{"formula": "trigonal HgWS₂", "sg": "P3̄m1", "case": "temperature: 300, doping: 20", "xc": "DFT (r2SCAN)", "Nv*K* for electrons (n = 10²⁰ cm⁻³, T = 300 K)": 14.6, "best-to-worst-axis S²σ ratio at 300 K, at the electron concentration that maximises the best-axis S²σ": 4.9, "complexity factor Nv*K* at a hole doping level of 10²⁰ cm⁻³ and T = 300 K": 7.2, "p-type PF_best/PF_worst at 300 K and the optimal doping for the best axis": 1000, "two-signed Seebeck coefficient S (T = 300 K) [μV/K]": 102}
{"formula": "WMoTe4", "sg": "P-6m2", "xc": "hybrid DFT (HSE06)", "calculated bandgap energy [eV]": 1.20}